Crystal, System, Method, Remark, Result
cleavage of adsorbed CH₃CH into adsorbed CH₃C and one H adatom on the Si-terminated (021) face of TiSi₂ in the C49 structure (lattice constants ordered a < c < b), -, RPBE//rev-vdW-DF2, not checked against measurements, ΔE of reaction with adsorbates at infinite separation -0.19 eV
CH₃* dissociation to CH₂* + H* on the TiN(100) surface exposing both N and Ti, -, optB88-vdW//rev-vdW-DF2, not checked against measurements, ΔE of reaction with adsorbates at infinite separation 1.57 eV
SiCl(CH₃)₃* → Si(CH₃)₃* + Cl* on W(110), -, RPBE//rev-vdW-DF2, not checked against measurements, ΔE of reaction with adsorbates at infinite separation -0.94 eV
CCHCHCC* → CHCC* + CHC* on Ru(10-15), -, r²SCAN+rVV10//rev-vdW-DF2, not checked against measurements, ΔE of reaction with adsorbates at infinite separation -0.11 eV
the reaction Al(N(CH3)2)F2* → AlF2* + N(CH3)2* on Al/Ni-terminated NiAl(110), -, RPBE//rev-vdW-DF2, this method puts whole depositions too far uphill, ΔE of reaction with adsorbates at infinite separation 0.81 eV
reaction Ti(CH3CH(CH3)O)* → Ti(CH3C(CH3)O)* + H* on Al-terminated γ-TiAl(110), -, RPBE//rev-vdW-DF2, this method puts whole depositions too far uphill; may include the slab's own magnetism, ΔE of reaction with adsorbates at infinite separation 0.33 eV
a-Si₃N₄ with an areal density of 4.3 per nm² for NH₂ and 4.3 per nm² for NH, "reaction [C2H3O2]* + Hf(NEtMe)4 → NEtMe* + [C2H3O2]Hf(NEtMe)3 (Hf(NEtMe)4 = tetrakis(ethylmethylamido)hafnium) at a full inhibitor layer of acetic acid (bound by AcOH + NH2* → C2H3O2* + NH3; 4.3 per nm²), 1.16 nm² supercell", HSE06-D3(BJ)//r²SCAN+rVV10, not checked against measurements; its edge-sharing tetrahedra may be unusually reactive; one patch of a glass that a learned potential made; the slab has a lower form, "adsorbed-product state energy with respect to the isolated reactants -1.39 eV; reaction energy including product desorption, relative to the separated reactants -0.60 eV"
H-terminated Si(110) except at the reaction site, "reaction Cl* + H* → HCl(g) (recombinative desorption) at two bonded surface atoms (Si-Cl and Si-H), 1.25 nm² surface cell", rev-vdW-DF2//r²SCAN+rVV10, not checked against measurements, "energy of reaction to the separated products 2.85 eV; E_rxn, adsorbed final state, no desorption 2.57 eV; E_des (product) 0.28 eV"